Computed values

We ran r2SCAN on Na$_{3}$BN$_{2}$ (P2$_{1}$/c, monoclinic) and found that its bulk modulus is 51 GPa.
When ordered Ta$_{0.5}$Nb$_{0.5}$B (Amm2, orthorhombic) is calculated with r2SCAN, the bulk modulus is 287 GPa.
We ran r²SCAN+U on Cu$_{5}$PdGe$_{5}$O$_{14}$(CO$_{4}$) (P1, triclinic) and found that its bulk modulus is 69 GPa.
We ran r2SCAN on Ni$_{5}$CuZn$_{2}$N (P4/mmm, tetragonal) and found that its bulk modulus is 196 GPa.
We ran r²SCAN+rVV10 on Sr3BeO4 (Pnma) and found that its bulk modulus is 99 GPa.
We ran r2SCAN on Li$_{11}$Mg$_{2}$Ga$_{5}$Al$_{6}$O$_{24}$ (C2/m, monoclinic) and found that its bulk modulus is 151 GPa.
We ran r²SCAN+rVV10 on K$_{5}$As$_{4}$ (P$\bar{1}$, triclinic) and found that its bulk modulus is 14 GPa.
We ran r²SCAN+rVV10 on LiCuCdSiSe$_{4}$ (I$\bar{4}$, tetragonal) and found that its bulk modulus is 54 GPa.